First-principles data

Calculations on MnFe (P4/mmm) with r²SCAN yield a volumetric mass density of 7.25 g cm⁻³, an E_compound − E_competing phases of 61 meV atom⁻¹, an atomisation energy per atom of 3.89 eV/atom and an electronic DOS g(EF) of 0.42 per eV per atom. Calculations on Li5Pt2H10 (No. 83) with r²SCAN yield a volumetric mass density of 4.43 g cm⁻³, an atomisation energy per atom of 2.84 eV/atom and an electronic DOS g(EF) of 0.125 per eV per atom.